Relaxed structures from a DFT study of gaseous V(NtBu)H3; name: (tert-butylimido)trihydridovanadium

They can include metastable forms and fragments. An ion may have rearranged or come apart. Learned potentials proposed many of the starting structures.

The neutral form of V(NtBu)H3 (4 C, 12 H, 1 N and 1 V atoms, singlet), relaxed in ωB97X-D3(BJ):
18
pbc="F F F"
V 0.325 -0.397 -2.549
C -0.448 -1.273 1.057
C -0.054 0.065 0.419
C -1.165 1.107 0.595
C 1.276 0.576 0.988
N 0.127 -0.156 -1.001
H 0.34 -2.023 0.894
H -1.383 -1.648 0.616
H -0.595 -1.146 2.141
H -2.105 0.746 0.152
H -1.333 1.304 1.666
H -0.888 2.052 0.103
H 1.567 1.518 0.499
H 1.179 0.757 2.07
H 2.074 -0.163 0.824
H 1.527 -1.51 -2.508
H -1.174 -0.93 -2.945
H 0.728 1.121 -3.021

The cation of V(NtBu)H3 (4 C, 12 H, 1 N and 1 V atoms, charge +1, doublet), relaxed in ωB97X-D3(BJ):
18
pbc="F F F"
V -0.984 0.355 -1.987
C 0.187 -1.287 1.186
C 0.18 0.013 0.379
C -1.233 0.639 0.395
C 1.207 1.011 0.921
N 0.425 -0.256 -1.049
H 1.183 -1.756 1.143
H -0.547 -2.005 0.789
H -0.046 -1.093 2.245
H -2.016 -0.092 0.096
H -1.531 0.993 1.39
H -1.279 1.574 -0.225
H 1.184 1.954 0.354
H 1.017 1.234 1.983
H 2.222 0.591 0.843
H 1.321 -0.683 -1.257
H -0.659 -0.263 -3.818
H -0.631 -0.928 -3.389

The anion of V(NtBu)H3 (4 C, 12 H, 1 N and 1 V atoms, charge -1, doublet), relaxed in ωB97X-D3(BJ):
18
pbc="F F F"
V 0.29 -0.356 -2.562
C -0.452 -1.249 1.019
C -0.132 0.133 0.422
C -1.227 1.138 0.825
C 1.233 0.616 0.946
N -0.087 0.036 -1.007
H 0.317 -1.971 0.704
H -1.423 -1.604 0.639
H -0.489 -1.217 2.124
H -2.203 0.803 0.44
H -1.294 1.242 1.923
H -1.009 2.126 0.388
H 1.472 1.6 0.513
H 1.24 0.698 2.049
H 2.016 -0.09 0.63
H 1.508 -1.458 -2.208
H -0.902 -1.335 -3.393
H 1.143 0.886 -3.451

The neutral form of V(NtBu)H2 (4 C, 11 H, 1 N and 1 V atoms, doublet), relaxed in ωB97X-D3(BJ):
17
pbc="F F F"
V 0.636 2.191 -1.59
C 0.899 -0.236 1.157
C -0.17 -0.225 0.057
C -0.103 -1.511 -0.777
C -1.568 -0.041 0.662
N 0.096 0.897 -0.818
H 1.901 -0.334 0.714
H 0.732 -1.078 1.847
H 0.866 0.703 1.73
H -0.298 -2.39 -0.142
H 0.893 -1.619 -1.233
H -0.853 -1.49 -1.582
H -2.332 -0.008 -0.131
H -1.806 -0.877 1.339
H -1.618 0.899 1.232
H 0.548 3.383 -0.426
H 2.177 1.737 -2.04

The cation of V(NtBu)H2 (4 C, 11 H, 1 N and 1 V atoms, charge +1, triplet), relaxed in ωB97X-D3(BJ):
17
pbc="F F F"
V 0.752 0.88 -2.184
C 0.864 -0.251 1.255
C -0.15 0.072 0.155
C -0.106 -1.002 -0.956
C -1.569 0.203 0.711
N 0.24 1.313 -0.545
H 1.877 -0.362 0.84
H 0.587 -1.182 1.773
H 0.885 0.556 2.003
H -0.256 -2.015 -0.559
H 0.911 -1.087 -1.427
H -0.903 -0.862 -1.716
H -2.289 0.454 -0.083
H -1.884 -0.739 1.186
H -1.608 0.994 1.476
H 0.288 2.154 0.024
H 2.361 0.872 -1.954

The anion of V(NtBu)H2 (4 C, 11 H, 1 N and 1 V atoms, charge -1, triplet), relaxed in ωB97X-D3(BJ):
17
pbc="F F F"
V 1.002 1.743 -1.962
C 0.857 -0.236 1.414
C -0.109 -0.187 0.214
C -0.253 -1.603 -0.376
C -1.49 0.301 0.697
N 0.399 0.704 -0.782
H 1.85 -0.574 1.077
H 0.497 -0.916 2.209
H 0.974 0.775 1.837
H -0.645 -2.324 0.366
H 0.728 -1.957 -0.732
H -0.936 -1.577 -1.241
H -2.185 0.349 -0.156
H -1.916 -0.365 1.472
H -1.399 1.317 1.112
H -0.136 2.775 -2.877
H 2.762 1.775 -2.273
